Calculated properties

When Pt₅CuZn₆ (P2/m, #10) is calculated with r²SCAN, the volume is 14 Å³/atom.
When LaGaSi (P63/mmc) is calculated with r²SCAN, the volume is 22 Å³/atom.
When Sm₃DyN₄ (Pm3̄m, #221) is calculated with r²SCAN, the volume is 16 Å³/atom.
When ThNb₃O₉ (P2₁/m, #11) is calculated with r²SCAN, the volume is 13 Å³/atom.
When C₁₃H₁₁FeNO (P1̄, #2) is calculated with r2SCAN+rVV10, the volume is 9 Å³/atom.
We ran r²SCAN on Pd₂Ag₃Au₂ (C2/m, #12) and found that its volume is 17 Å³/atom.
When WMo2MnB4 (Amm2) is calculated with r²SCAN, the volume is 10 Å³/atom.
We ran r²SCAN on TaPt₈Al₂ (C2/m, #12) and found that its volume is 15 Å³/atom.
When NaInCl₃ (R3, #146) is calculated with r2SCAN+rVV10, the volume is 27 Å³/atom.
When ScZr₂NbZn₈ (R3m, #160) is calculated with r²SCAN, the volume is 16 Å³/atom.
When Ba₂Rh₃IrSn₄ (P4̄m2, #115) is calculated with r²SCAN, the volume is 23 Å³/atom.
When K₃Fe(PO₄)₂ (P3̄m1, #164) is calculated with r2SCAN+U, the volume is 13 Å³/atom.